{"compound": "defect in Si with 1 extra As and 3 missing Si (q = −1, structure 096372)", "method": "Our DFT code (PBEsol)", "energy relative to the starting structure [eV]": -0.80}
{"compound": "4H-SiC sample with 10^20.2 aluminum impurity atoms per cubic centimeter, grown at an anion share of 0.8 and a temperature of 1800 °C", "method": "VASP (PBEsol with hybrid band edges)", "remark": "in holes, at the solubility limit", "doping limit in cm⁻³ (log10)": 17.24}
{"compound": "PaPtZn₂", "space_group": "Fm3̄m", "method": "r2SCAN", "net magnetization [Bohr magnetons per atom]": 0.00}
{"compound": "HeZr₈C₄", "space_group": "R3̄m", "method": "r2SCAN", "calculated density [g/cm3]": 6.10, "cohesive energy of the solid [eV/atom]": 6.33, "electronic DOS g(E_F) [per eV per atom]": 0.606}
{"compound": "PdH", "space_group": "Fm-3m", "method": "r2SCAN+rVV10", "net magnetization [Bohr magnetons per atom]": 0.00}
{"compound": "ZrRh₃B", "space_group": "Pm3̄m", "method": "r2SCAN+rVV10", "E_form [eV/atom]": -0.79}
{"compound": "RbBa₃(N₃)Te₃", "space_group": "P2₁/m", "method": "r2SCAN", "cell volume per atom [Å3/atom]": 34.6}
{"compound": "GaAs containing 10^18.36 Be atoms/cm³, grown at 500 °C and anion richness 0.57 (0 = anion-poor, 1 = anion-rich)", "method": "Our DFT code (r2SCAN)", "remark": "an upper limit", "common logarithm of the compensating charge per cubic centimetre": 12}